Computed values

r²SCAN predicts that Y7Al24VO48 in P1, no. 1 has a G of 88 GPa and a Young's modulus E of 224 GPa.
r²SCAN+rVV10 gives Sn2(BF4)F3 in Pnma, no. 62 a heat of formation of -2.7 eV atom⁻¹.